Computed values

r2SCAN run on MgTa6O16 (space group Pmm2, orthorhombic) finished: density = 8.54 g/cm³, cohesive energy = 7.19 eV/atom